Computed values

| formula | symmetry | system | method | work function [eV] |
|---|---|---|---|---|
| (211) Na4Au2O surface | I4/mmm, tetragonal | - | r²SCAN | 2.50 |
| YThB5 | C2/c | (100) surface | r²SCAN | 4.64 |
| YOsBeB | Pna21 | (110) surface | r²SCAN | 2.62 |
| CaHf2N3 | C2/m | (10-1) surface | r²SCAN | 1.64 |